Simulation summary

Q: What does r2SCAN ΔSCF give for a pair made of a S substitutional and a N substitutional (S_Ge–N_Ge) in Ge (at the measured lattice, charge +1, atom: Ge with 1 N at 1.94 Å and 3 Ge at 2.45 to 2.52 Å, 1.9 Å from the defect) (remark: such values missed their lab check; one k-point can split like atoms by about 0.3 eV)?
A: The core-level Ge 2p binding-energy shift (relative to the perfect crystal) is 0.61 eV, the initial-state part of the Ge 2p shift (relative to the perfect crystal) is 0.47 eV and the final-state (screening) part of the Ge 2p shift (relative to the perfect crystal) is 0.14 eV.